According to PET-OMat-S (machine-learned potential), TiRh4Al5 [P4/mmm] (-2.25% biaxial strain in the (001) plane) has an E(ε) − E(0) of 11.71 meV atom⁻¹ and an average of the two in-plane principal stresses (tension taken as positive) of -5.938 GPa. At the PET-MAD-S 1.6 (machine-learned potential) level, HgTe [F-43m] (-2% (110) biaxial strain) shows an E(ε) − E(0) of 4.594 meV atom⁻¹ and an average of the two in-plane principal stresses (tension taken as positive) of -1.145 GPa.